| crystal | symmetry | method | calculated electronic band gap [eV] |
|---|---|---|---|
| LaCoIrAsP | C222 | HSE | 0.0 |